{"formula": "gas-phase reaction ReI(CO)5 → ReI(CO)4 + CO", "xc": "PBE0-D3(BJ)", "Re-C distance to the leaving ligand in the reactant [Å]": 2.001, "total Wiberg-Mayer bond order to the leaving ligand": 0.79, "relaxed force constant of the bond that breaks [N/m]": 246, "Bader charge on the leaving ligand in the reactant [e]": -0.15, "electronic dissociation energy to unrelaxed fragments [kJ/mol]": 207}